At the r2SCAN with half a core hole level, an O atom (neighbours Ga at 1.82 Å (which has 4 O), Zn at 1.98 Å (5 O), In at 2.14 Å (4 O); 2.4 Å from the defect) at an O vacancy (charge 0; the missing O was bonded to 1 In and 2 Ga; nearest metals Ga at 1.6 Å, In at 1.7 Å, Ga at 2.5 Å, Zn at 3.0 Å and Ga at 3.5 Å) in amorphous InGaZnO4 of low density (5.53 g/cm³) (remark: such values missed their lab check; a learned potential made the glass) shows a ΔE_onset (O K-edge XAS, relative to the same atom without the defect) of 0.05 eV and an O K-edge XANES centroid shift (same atom, with defect minus without) of -0.12 eV.